Within HSE06, Lu on Hf's site next to interstitial Li in monoclinic HfO2 (P21/c) (charge +1, spin 1/2, about C1 symmetry, nucleus: O with 1 Li at 1.80 Å, 2 Hf at 2.05 to 2.16 Å and 1 Lu at 2.21 Å, 2.82 Å from the atom with the most spin) is found to have a ¹⁷O principal hyperfine coupling constant (smallest in magnitude) of -2.27 MHz, a principal component of A(¹⁷O) with the second-largest magnitude of -2.50 MHz, a largest-magnitude principal value of the ¹⁷O hyperfine tensor of -24.5 MHz and a core contribution to the ¹⁷O Fermi contact term of 6.04 MHz.